At the r2SCAN+rVV10 level, a neutral missing germanium atom (V(Ge)) in Al2GeSe4 (P1) (Ge-rich growth conditions) shows a formation energy of 1.62 eV.
According to DD-RSH-CAM with spin-orbit coupling, BiBO3 (P21/c) has a calculated band gap of 5.01 eV.
According to VASP (PBE), F/CN-functionalized Si(111) (F:CN = 2:1, ε = +2%) has a grafting energy of -0.556 eV per site and an ionisation potential of 7.60 eV.
At the r2SCAN+rVV10 level, the (001) surface plane of PbFCl-type LaSF shows an ionization potential of 6.60 eV.
At the hybrid DFT (HSE06) level, RbAs4O6Br (P6/mmm) shows a calculated least direct gap of 4.47 eV.
According to DFT (r2SCAN), RuAl6 (Cmcm) has a density of 4.02 g/cm³, an energy above competing phases of 0 meV/atom, a cohesive energy of 4.32 eV/atom and a states at Fermi level of 0.26 per eV per atom.
According to DFT (r2SCAN), Ba3Lu2O5Se (P4/mmm) has a static dielectric constant of 49.3.
At the DFT (r2SCAN) level, the (11-21) surface plane of V6O2N (P-31m) shows a surface energy of 1.95 J/m².
According to DFT (r2SCAN), CuGdO2 (R-3m) has a calculated least direct gap of 2.96 eV.
At the DFT code (PBEsol) level, SiO2 (α-quartz) + 1 O + 3 H − 1 Si (structure 924879) shows an energy from the start of -0.02 eV.
At the r2SCAN+rVV10 level, the (110) surface plane of BeCN2 (Cmc21) shows an ionization potential of 5.92 eV.
According to DFT (r2SCAN), ZrNiCuSi2 (P4/nmm) has a volume of 13.9 Å³ per atom.
At the VASP (mBJ) level, −2%-strained Ga2AsSb shows a log10 of the direct electron Auger coefficient Cn of -32.08 cm⁶/s, a log10 of the direct hole Auger coefficient Cp of -28.99 cm⁶/s and a height of the lowest X or L valley of -0.00106 eV.
According to r2SCAN+D4, AlCuTeSe (I212121) has a volume of 24.1 Å³ per atom.
At the DFT (PBE) level, FeLaGe3 (I4mm) shows a formation energy of -0.53 eV per atom.
At the VASP (PBEsol with hybrid band edges) level, SnSe doped to 10^19.7 cm⁻³ with sodium and grown at 475 °C with the anion chemical potential a fraction 1 of the way from the anion-poor to the anion-rich limit (remark: in holes, at the solubility limit) shows a log10 of the doping limit per cm³ of 19.99.